Simulation summary

Compound  Case  Functional  Remark  Result
zinc-blende SiC  Br on the C site (BrC), charge state +3, free-carrier scattering neglected, defect concentration 1 × 10²⁰ cm⁻³  HSE06 (partly with r2SCAN force constants) + T-matrix and Boltzmann transport  the same calculation in r2SCAN missed its lab check on dopants that give free carriers; from a small supercell, whose images affect the defect strongly  mean rate of pure mass-difference scattering of phonons by defects at 2 THz 0.45 ns⁻¹; mean rate of pure mass-difference scattering of phonons by defects at 3 THz 3.1 ns⁻¹; mean rate of pure mass-difference scattering of phonons by defects at 4 THz 16 ns⁻¹; mean rate of pure mass-difference scattering of phonons by defects at 6 THz 250 ns⁻¹; mean rate of pure mass-difference scattering of phonons by defects at 8 THz 110 ns⁻¹; mean rate of pure mass-difference scattering of phonons by defects at 12 THz 61 ns⁻¹
polar o-Hf<sub>0.5</sub>Zr<sub>0.5</sub>O<sub>2</sub> with 18.8% of the cations replaced by La and 4.69% of the O sites left vacant as compensation  unstressed, disorder represented by a single Hf<sub>13</sub>Zr<sub>13</sub>La<sub>6</sub>O<sub>61</sub> quasirandom cell  LDA  not checked against measurements; the polar phase is strongly distorted  lattice parameter a 5.235 angstrom; lattice parameter b 5.093 angstrom; lattice parameter c 5.150 angstrom
amorphous In-Ga-Zn oxide (In:Ga:Zn = 4:1:1)  In atom (bonded to 5 O; 3.55 Å from the defect) at an O vacancy holding two H (charge +2; as one H on metal and a hydroxyl; the missing O was bonded to 2 In, 1 Ga and 1 Zn; nearest metals In at 1.6 Å, Ga at 2.4 Å, In at 2.5 Å, Zn at 2.8 Å and In at 3.7 Å)  r²SCAN  such values missed their lab check, which had only other elements; a learned potential made the glass  ¹¹⁵In quadrupolar coupling constant C_Q 146 MHz; η (EFG) 0.06
solid Ru(C5H4Me)2  hypothetical P21/c molecular crystal with 4 formula units in the primitive cell, packing taken from the Fe analog  rev-vdW-DF2  this method missed its lab check on differences between like compounds; melting and decomposition are ignored; this method overstates metal-organics' vapor pressures, on average over tenfold; this functional's sublimation energies depend on the pseudopotentials  log10 of the vapor pressure in Pa at 25 °C -0.2; log10 of the vapor pressure in Pa at 75 °C 2.0; log10 of the vapor pressure in Pa at 125 °C 3.7; sublimation temperature at 1 Torr vapor pressure 350 K
a-InGaZnO (In:Ga:Zn = 5:1:6)  O atom (bonded to 3 In; 3.25 Å from the defect) at interstitial H (charge -1; as H on metal; nearest metals Zn at 1.7 Å, Zn at 1.7 Å, Ga at 2.8 Å, Zn at 3.0 Å and In at 3.1 Å)  r²SCAN  not checked against measurements; a learned potential made the glass; usually not the lowest form at this charge; without the cell's charged background, about 0.2 eV higher per unit of positive charge; with the core hole its sign may differ  initial-state ΔBE(O 1s) vs. the O mean in the defect-free film -0.27 eV; O 1s binding energy shift in the initial-state approximation, relative to the same atom without the defect -0.23 eV
aqueous GeH(GeH<sub>3</sub>)<sub>2</sub>-H + OH⁻ reaction (Ge–H scission in a cluster model of Ge)  1 further explicit water, etchant at 1 mol/L, an alternative to the lowest path found, direct path with no adduct  ωB97M-V/C-PCM//B3LYP-D4  this method missed its lab check; with so few waters the separated reactants lie too high, so the etchant seems too reactive; ωB97M-V's barriers for Ge and SiGe are far above those from measured etch rates  Gibbs energy of activation at 25 °C taken as the largest increase from the reactants or any preceding minimum 104.1 kJ/mol
β-Si<sub>3</sub>N<sub>4</sub>(0001) functionalized with NH<sub>2</sub> at 6.0/nm² and NH at 6.0/nm²  band of the antisymmetric C-H stretch of CH3 bonded to N (the lower in wavenumber of 2 such; 2 modes per cell) at the reacting site after the step N-H* + Hf(NEtMe)4 → N-Hf(NEtMe)3* + HNEtMe, 1.5 nm² supercell  r2SCAN+rVV10  not checked against measurements; the product may have lower forms  I<sub>IR</sub> per cell (E ⊥ surface) 36 km/mol
amorphous SiO2 with 4.1 OH per nm²  reaction [C2H3O2]* + Ru(chd)(CO)3 → [C2H3O2]Ru(chd)(CO)2* + CO (Ru(chd)(CO)3 = tricarbonyl(1,3-cyclohexadiene)ruthenium) at a full inhibitor layer of acetic acid (bound by AcOH + OH* → C2H3O2* + H2O; 3.4 per nm²), less one molecule per cell,, 1.45 nm² cell, gas at 10 Pa  transition-state theory on rev-vdW-DF2//r2SCAN+rVV10  not checked against measurements; from a constrained structure, not a true saddle; one patch of a glass that a learned potential made; the slab has a lower form; with estimated vibrations  log k (base 10, k in s⁻¹) for the surface reaction from the adsorbed state at 250 °C -2.1